Simulation summary

With HISS, we obtain for Zn₂GaAl (space group No. 12) a volume of 15.9 Å³/atom.
Calculations on ScCu₄Ga (space group No. 216) with MS2 yield a volume of 13.3 Å³/atom.
Calculations on CaLaIn₄ (space group No. 44) (-2% axial strain in the [100] direction) with DFT-HSE06 yield a volume of 27.8 Å³/atom.
With DFT-PBEsol, we obtain for La4NiIr3 (space group Pm) a volume of 28.1 Å³/atom.
With DFT-PBEsol, we obtain for CdSiF6 (space group R-3) (+1% biaxial strain in the (10-10) plane) a volume of 12.9 Å³/atom.
With DFT (LDA), we obtain for Mg₃CdS₄ (space group No. 115) a volume of 22.8 Å³/atom.
With r2SCAN+D3(BJ), we obtain for Nb3SeS5 (space group R3) a volume of 19.7 Å³/atom.
With WC, we obtain for CuHgAl₄ (space group No. 123) a volume of 17.9 Å³/atom.